Calculated properties

Compound & Space group & Functional & Density [g/cm³] & Mean distance to the nearest neighbour [Å] & Lattice constant a [Å] & Lattice constant c [Å] & Mean distance from Ga to its 12 nearest neighbours [Å] & Mean distance from In to its 12 nearest neighbours [Å] \\
\hline
tetragonal Ga₅InPd₂Ir₄ & I4/mmm & r2SCAN & 13.66 & 2.632 & 4.161 & 20.28 & 2.757 & 2.828 \\